At the DFT (r2SCAN) level, V6P2N [No. 12] shows a K0 of 227 GPa.

According to DFT (r2SCAN), Sc2AuSn [P21/m] has a K0 of 87 GPa.

At the DFT (r2SCAN) level, Ta6SnSb [No. 200] shows a K0 of 196 GPa.

At the DFT (r2SCAN) level, Y2MoCoSi2C [No. 8] shows a K0 of 127 GPa.